Computed values

Within DFT-r2SCAN, CaGeS2 (space group Pmc2_1, orthorhombic) is found to have a √⟨u²⟩ per Cartesian component for Ca at 298 K of 0.107 Å, a √⟨u²⟩ per Cartesian component for Ge at 298 K of 0.103 Å and a √⟨u²⟩ per Cartesian component for S at 298 K of 0.098 Å.